Calculations on the reaction Si2H6(g) → Si2H5* + H* (dissociative adsorption) at two neighbouring top atoms (bare Si and bare Si) on otherwise hydrogen-terminated Si(111) surface (1.15 nm² cell) with r2SCAN+rVV10 (remark: the saddle may be that of another motion) yield a zero-point vibrational contribution to the activation energy out of the adsorbed precursor state of -0.02 eV and a change in the transition-state energy on including ZPE, versus separated reactants of -0.01 eV. With r2SCAN+rVV10, we obtain for the reaction In(CH3)3(g) + H* → In(CH3)2* + CH4(g) (exchange with a surface group; the molecule's C atom bonds to the surface group's H atom, and the rest of the molecule stays on the surface) at a surface N adatom on 2×2-reconstructed AlN(0001) surface with N adatoms and H coverage (1.00 nm² cell) a zero-point vibrational contribution to the activation energy out of the adsorbed precursor state of -0.10 eV, a change in the transition-state energy on including ZPE, versus separated reactants of -0.08 eV, a ZPE(adsorbed state before reaction) − ZPE(separated reactants) of 0.02 eV and a zero-point vibrational energy (ZPVE) correction to the reaction energy between separated reactants and separated products of 0.01 eV. With r2SCAN+rVV10, we obtain for the reaction O-H* + WF6 → O-WF5* + HF (first ligand exchange) on OH-terminated α-Al2O3(0001) with a bridging-OH coverage of 15.3 per nm² (1.37 nm² cell) a zero-point correction to the activation barrier (from an intermediate) of -0.03 eV, a change in the transition-state energy on including ZPE, versus separated reactants of -0.10 eV, a ZPE(adsorbed state before reaction) − ZPE(separated reactants) of -0.01 eV and a zero-point vibrational energy (ZPVE) correction to the reaction energy between separated reactants and separated products of -0.10 eV. Calculations on the etch step *W + *OH + HF(g) → *W-F + H2O(g) (HF turning OH into H2O; once the site has reacted with 1 HF) on W(110), with half a layer of O in threefold hollows (2×1) (1.13 nm² cell) with r2SCAN+rVV10 yield a ZPE correction to Ea (from the adsorbed state) of -0.03 eV, a difference in zero-point vibrational energy between the transition state and the separated reactants of 0.06 eV, a ZPE correction to E_ads before reaction of 0.08 eV and a zero-point vibrational energy correction to the overall reaction energy, separated reactants to separated products of -0.01 eV.